Compound, Space group, Case, Method, Result
NbSnS₂Se₂, P3m1, P = 2 GPa, PBE+D3(BJ), volume change -3.892 %
ordered GaAs₀.₅Sb₀.₅, P3m1, -, PET-OMat-S+D3(BJ) (machine-learned potential), GH 31.33 GPa; Young's modulus E in the Hill approximation 79.28 GPa; elastic modulus C11 102.1 GPa; elastic modulus C12 35.64 GPa; elastic modulus C13 29.36 GPa; elastic modulus C33 113.4 GPa